Simulation summary

[r2SCAN] ZnIn₂Se₂S₂ in No. 5: DOS effective mass of electrons mde = 0.18 m0, effective electron mass mn* in the direction of lowest mass = 0.16 m0, maximum directional electron effective mass = 0.22 m0, CB to CB+1 separation ΔE at the CBM k-point = 1.47 eV, density-of-states mass md* for holes calculated with r2SCAN = 0.91 m0, effective hole mass mh* along the direction of smallest mass = 0.21 m0
[r2SCAN] TlFeSe₂ in No. 12: DOS effective mass of electrons mde = 6.59 m0, effective electron mass mn* in the direction of lowest mass = 3.25 m0, maximum directional electron effective mass = 7.04 m0, CB to CB+1 separation ΔE at the CBM k-point = 0.07 eV, valence-band DOS effective mass = 2.43 m0, effective hole mass mh* along the direction of smallest mass = 0.93 m0